Calculated properties

r2SCAN predicts that CrB-type SrSi has a shear modulus of 34 GPa and a Young's modulus of 82 GPa.
r2SCAN gives KGdMo2O8 (Pbcn, orthorhombic) (remark: the magnetic order is undecided) a largest atomic moment of 6.87 μB, a magnetisation of 0.00 T and a lead of parallel spins over the best other order of 0.0 meV per magnetic atom.
HSE06 predicts that Ba4Nb2WO12 (R3m, rhombohedral) has a computed least direct gap of 4.18 eV.
r2SCAN+rVV10 gives CaFe2O4-type SrY2O4 a formation energy of -3.7 eV/atom.
r2SCAN gives Tb3Cu2Ge4 (1 1 0) (C2/m, monoclinic) a work function of 3.4 eV.
r2SCAN gives Fe4CoGa2 (R-3m, rhombohedral) a density of 8.26 g/cm³, an energy above competing phases of 64 meV/atom, a cohesive energy of 4.25 eV/atom and a states at Fermi level of 0.61 per eV per atom.
r2SCAN predicts that SmLu3 (P6_3/mmc, hexagonal) has a density of 9.13 g/cm³ and a states at Fermi level of 1.10 per eV per atom.
r2SCAN predicts that the (021) surface of Hf5Zr3N2 (Ibam) (remark: on (021), with the saddle 0.84 eV below the gas) has a barrier to splitting gaseous H2O in r2SCAN of 0.00 eV.
r2SCAN predicts that BiMgS2Br (C2/m) has a density of 5.20 g/cm³, an energy above competing phases of -20 meV/atom and a cohesive energy of 3.33 eV/atom.
r2SCAN gives K2CdSnTe4 (I-42m, tetragonal) a density of 4.84 g/cm³, an energy above competing phases of -20 meV/atom and a cohesive energy of 2.68 eV/atom.
HSE06 gives CuGaSnSe4 (I-4, tetragonal) a computed least direct gap of 1.55 eV, a computed band gap with spin-orbit coupling of 1.46 eV, a density of 5.29 g/cm³ and an energy above competing phases of 5 meV/atom. As measured, CuGaSnSe4 (tetragonal) has a band gap of 1.42 eV and a density of 5.49 g/cm³ (directly measured).
r2SCAN predicts that (NH4)2NaAlF6 (3 3 1) (Fm-3m, cubic) (remark: perhaps lowered by a distortion) has a surface energy of 0.5 J/m2.
r2SCAN predicts that Sr8Bi5As (1 0 0) (I-4, tetragonal) (remark: on (100), next to As and Sr) has a barrier to splitting adsorbed N2 in r2SCAN of 2.92 eV, a barrier to splitting gaseous N2 in r2SCAN of 2.72 eV, an energy of N2's fragments side by side in r2SCAN of 1.02 eV and a transition-state energy for splitting N2 in r2SCAN of 2.716 eV.
r2SCAN gives Ba2InRuO6 (01-11) (P-3m1, trigonal) (remark: may be polar) a surface energy of 1.0 J/m2.
r2SCAN gives rock-salt SnAs (1 1 0) (Fm-3m, cubic) a work function of 4.6 eV.
r2SCAN predicts that Ba3ZnNb2O9 (P-3m1, trigonal) has an electronic permittivity by r2SCAN of 4.72.
HSE06 gives Zn3In2Se6 (Cm, monoclinic) a computed least direct gap of 1.80 eV.
the study of doping limits (r2SCAN+rVV10, against HSE06's band edges) predicts that Ag2MgSnS4 (I-4, tetragonal) has a p-type doping limit above the valence-band top of 0.44 eV and a n-type doping limit below the conduction-band bottom of 0.535 eV.
r2SCAN+U, scaled to measurement gives Ba2SrWO6 (C2/m, monoclinic) an energy of Mn²⁺'s emission from r2SCAN+U of 1.97 eV.
HSE06 gives LuCrO4 (I4_1/amd, tetragonal) a computed band gap of 2.2 eV.
r2SCAN+U gives Ba2ZnWO6 (Fm-3m, cubic) a magnetic moment of 0.0 μB/atom.
r2SCAN gives LiV54 (P4/mmm, tetragonal) (without spin polarization) a density of 6.27 g/cm³, a cohesive energy of 4.55 eV/atom and a states at Fermi level of 1.393 per eV per atom.
r2SCAN predicts that Li2ZrO3 (C2/m, monoclinic) has a volume of 10 Å³/atom.
r2SCAN, against HSE06's band edges predicts that an interstitial Cu atom in Ag2(ClO4)(SCN) (C2/c, monoclinic) has a defect's acceptor level, above the valence-band top of 2.04 eV and a defect's deepest level, from the nearer band edge of 2.01 eV.